Computed values

At the HSE06 level, a (010) slab of Ba₂InPbP in P2₁/m (film 9.5 angstroms in thickness) shows a calculated lowest direct band-gap energy E_dir of 0.309 eV.